Simulation summary

Compound, Symmetry, Method, Result
Al4RhSr (001) surface, "Cmcm, no. 63", r²SCAN, work function 3.67 eV
Ir3MgGe2 (101) surface, "Pnma, no. 62", r²SCAN, surface energy 1.57 J/m²
Y3Ge5Br (001) surface, "I-4m2, no. 119", r2SCAN+rVV10, work function 3.36 eV
Si7C7H9, "C2/m, no. 12", r²SCAN, magnetic moment 0.00 μB per atom